Computed values

NaLiB2C2 in P-6m2, +2% uniaxial strain along [0001] | DFT (PBEsol) | volume: 8.6 Å³ per atom
CdHg3S4 in Pmm2 | Stillinger-Weber (force field) | volume: 25.1 Å³ per atom